DFT results

Within GGA-PBEsol, rhombohedral YIn₅AlN₇ [R3m, rhombohedral] (biaxial ε∥ = +1%, (0001) plane) is found to have an energy relative to the unstrained cell of 2.843 meV/atom and a mean in-plane stress, positive in tension of 3.860 GPa. Within r²SCAN+rVV10, orthorhombic PbSnSe₂ [Amm2, orthorhombic] (uniaxial strain ε = -1% along [010]) is found to have an energy relative to the unstrained cell of 0.527 meV/atom and a uniaxial stress, positive in tension of -0.600 GPa. Within WC, orthorhombic tridymite (SiO₂) [C222₁, orthorhombic] (uniaxial strain ε = -2% along [100]) is found to have an energy relative to the unstrained cell of 0.825 meV/atom and a uniaxial stress, positive in tension of -0.953 GPa. Within SevenNet-l3i5 (machine-learned potential), tetragonal Pd₃Ni₃GeSi₅ [P4mm, tetragonal] (uniaxial strain ε = -2.4% along [110]) (remark: doubtful: it relaxed to a cell whose proportions differ from the given one's by over 8%) is found to have an energy relative to the unstrained cell of 4.333 meV/atom and a uniaxial stress, positive in tension of -4.496 GPa. Within GGA-PBEsol, monoclinic ZnV₂O₆ [C2, monoclinic] (-3% strain along the [100] axis, no transverse cell relaxation) is found to have an energy relative to the unstrained cell of 2.583 meV/atom and a uniaxial stress, positive in tension of -1.823 GPa. monoclinic Cu₂ZnSiS₄ [Pc, monoclinic] (biaxial ε∥ = -4.5%, (001) plane) was studied in MACE-MPA-0 (machine-learned potential), where its energy relative to the unstrained cell equals 30.61 meV/atom and its mean in-plane stress, positive in tension equals -5.731 GPa. tetragonal Mn₄Fe₂GeSi [P-4m2, tetragonal] (biaxial ε∥ = -2.4%, (001) plane) was studied in MACE-MPA-0 (machine-learned potential), where its energy relative to the unstrained cell equals 6.822 meV/atom and its mean in-plane stress, positive in tension equals -3.694 GPa. Within PET-OMat-S (machine-learned potential), hexagonal CaMgGe [P-62m, hexagonal] (uniaxial strain ε = +2.4% along [0001]) is found to have an energy relative to the unstrained cell of 3.144 meV/atom and a uniaxial stress, positive in tension of 1.774 GPa. Within GFN1-xTB (tight binding), orthorhombic Bi2Se3 [Pnma] (+1.5% biaxial strain in the (001) plane) (remark: doubtful: it relaxed to a cell whose proportions differ from the given one's by over 8%) is found to have an energy relative to the unstrained cell of 3.146 meV/atom and a mean in-plane stress, positive in tension of 1.294 GPa. Rb2K2CdBi2 [R-3m] (+2% biaxial strain in the (10-10) plane, other dimensions held) was studied in GGA-PBEsol, where its energy relative to the unstrained cell equals 2.857 meV/atom and its mean in-plane stress, positive in tension equals 0.517 GPa. Within SevenNet-l3i5 (machine-learned potential), rhombohedral SrIn₂SnO₆ [R-3, rhombohedral] (biaxial ε∥ = +1%, (0001) plane) is found to have an energy relative to the unstrained cell of 2.529 meV/atom and a mean in-plane stress, positive in tension of 2.473 GPa. tetragonal CaAl₂Te₄ [I422, tetragonal] (biaxial ε∥ = +1%, (110) plane) was studied in PET-OMAD-S (machine-learned potential), where its energy relative to the unstrained cell equals 1.332 meV/atom and its mean in-plane stress, positive in tension equals 0.686 GPa. Within PET-MAD-S 1.6 (machine-learned potential), cubic perovskite BaTiO₃ ([001], [110] shear strain component = +3%) is found to have an energy relative to the unstrained cell of 4.568 meV/atom and a shear stress of 3.801 GPa. Within PET-OMAD-S (machine-learned potential), cubic Ti₆NiAl [Pm-3, cubic] (+1% biaxial strain parallel to (001), zero out-of-plane strain) is found to have an energy relative to the unstrained cell of 2.574 meV/atom and a mean in-plane stress, positive in tension of 2.657 GPa. SrSi2-type BaSi₂ (biaxial ε∥ = +0.75%, (001) plane) was studied in GGA-PBEsol, where its energy relative to the unstrained cell equals 0.745 meV/atom and its mean in-plane stress, positive in tension equals 0.681 GPa. Within SevenNet-l3i5 (machine-learned potential), cubic MnCoPtAl [F-43m, cubic] (biaxial ε∥ = +1%, (110) plane) is found to have an energy relative to the unstrained cell of 1.608 meV/atom and a mean in-plane stress, positive in tension of 1.831 GPa.